Computed values

We ran transition-state theory on rev-vdW-DF2//r2SCAN+rVV10 (no better than guessing on published processes) on the initial uptake of bis(ethylcyclopentadienyl)ruthenium after the inhibitor butylphosphonic acid (100 Pa; a full layer wherever it stays) on bare Ru(0001) surface against a hydroxylated ZrO₂(1̄11) surface of the monoclinic phase, with 4.5 bridging OH per nm² (precursor at 10 Pa) (remark: this method missed its lab check on sticking probabilities; first steps on ideal surfaces, not a film's selectivity; this approach missed its lab check on selectivity; uptake on Ru(0001) may be too low; uptake on ZrO2 may be too low) and found that its log10 of the uptake rate ratio of Ru(0001) to ZrO₂ at 150 °C is -51.1 and its log10 of the uptake rate ratio of Ru(0001) to ZrO₂ at 250 °C is -41.3.